Simulation summary

Task: estimate the RPBE//r²SCAN+rVV10 result for the reaction GeH3C4H9(g) → GeH2C4H9* + H* (dissociative adsorption) at the two atoms of one dimer (bare Si and bare Si) on otherwise Cl-covered Si(001)-2×1 (2.36 nm² cell) (remark: not checked against measurements).
Answer: adsorption energy before reaction (negative if bound) 0.15 eV, reaction energy (from the separated reactants to the product) -1.29 eV and reaction energy (from the separated reactants to the product, at the best site found) -1.65 eV

Task: estimate the RPBE//r²SCAN+rVV10 result for the reaction O-Hf(C5H5)(NMe2)2* + H2O2 → O-Hf(C5H5)(NMe2)(OOH)* + HNMe2 (co-reactant's ligand exchange; following O-H* + HfCp(NMe2)3 → O-Hf(C5H5)(NMe2)2* + HNMe2; the grafted Hf is bonded to one O of the surface) on SiO2(101) surface (α-cristobalite) bearing 4.9 OH/nm² as single silanols (1.63 nm² supercell) (remark: not checked against measurements).
Answer: adsorption energy before reaction (negative if bound) -0.23 eV, reaction energy (from the separated reactants to the separated products) -0.87 eV, reaction energy (from the separated reactants to the separated products, at the best site found) -1.05 eV, reaction energy (from the separated reactants to the adsorbed products, before desorption) -0.41 eV and desorption energy of the gaseous product -0.46 eV

Task: estimate the RPBE//r²SCAN+rVV10 result for the reaction SiHCl3(g) → SiHCl2* + Cl* (dissociative adsorption) at the two atoms of one dimer (bare Si and bare Si) on otherwise H-covered Si0.5Ge0.5(001)-2×1 (2.46 nm² cell) (remark: not checked against measurements; one random arrangement of the alloy).
Answer: adsorption energy before reaction (negative if bound) 0.28 eV and reaction energy (from the separated reactants to the product) -1.46 eV

Q: What does r²SCAN+rVV10 give for the reaction C2H4(g) → C2H4* (addition to dangling bonds; one C atom bonds to each site) at the two atoms of one dimer (bare Ge and bare Ge) on otherwise H-covered Ge(001)-2×1 (2.56 nm² cell) (remark: not checked against measurements)?
A: The adsorption energy before reaction (negative if bound) is -0.67 eV and the reaction energy (from the separated reactants to the product) is -1.55 eV.

Task: estimate the r²SCAN+rVV10 result for the etch step (*N)2(*NH)SiF + H2S(g) → (*N)2SiF(SH)···*NH2 (H2S adding across the Si-N back bond (to *NH)) on β-Si3N4(0001) slab capped with 6.0 NH2/nm² and 6.0 NH/nm² (cell area 1.50 nm²) (remark: not checked against measurements).
Answer: adsorption energy before reaction (negative if bound) -0.31 eV and reaction energy (from the separated reactants to the product) 0.97 eV

Q: What does HSE06-D3(BJ)//r²SCAN+rVV10 give for the reaction GeH4(g) → GeH3* + H* (dissociative adsorption; GeH3 goes to the Sn atom and H to the Ge atom) at neighbouring atoms of two dimers in one row (bare Ge and bare Sn) on clean Ge(001)-2×1 (2.56 nm² cell) (remark: not checked against measurements)?
A: The adsorption energy before reaction (negative if bound) is -0.50 eV and the reaction energy (from the separated reactants to the product) is -1.17 eV.

Q: What does HSE06-D3(BJ)//r²SCAN+rVV10 give for the ligand transfer O* + NbF5 → O-NbF4* + F*, which hands F to a top Hf atom (originally bonded to 6 O) on m-HfO2(-111), clean surface (1.31 nm² supercell) (remark: not checked against measurements)?
A: The adsorption energy before reaction (negative if bound) is -3.50 eV, the reaction energy (from the separated reactants to the product) is -3.43 eV and the reaction energy (from the separated reactants to the product, at the best site found) is -3.80 eV.